First-principles data

## Mn(PO4)F (P-1), at 600 K
r²SCAN+U results
intragrain lattice thermal conductivity along a for a grain size of 100 nm: 4.5 W m⁻¹ K⁻¹
phonon thermal conductivity in the b direction inside one 100 nm grain: 4.8 W m⁻¹ K⁻¹
intragranular κ$_{lat}$ along the c axis (grain size 100 nm): 5.3 W m⁻¹ K⁻¹

## Cu$_{2}$BaSiSeS$_{3}$ (P1, #1)
DFT (r2SCAN) results
highest phonon frequency ω$_{max}$: 533 cm-1
highest LO phonon frequency at Γ: 533 cm-1
average phonon frequency: 198 cm-1
Debye temp. (from avg. phonon frequency): 380 K
maximum phonon gap: 99 cm-1
zero-point energy (ZPE): 36.9 meV per atom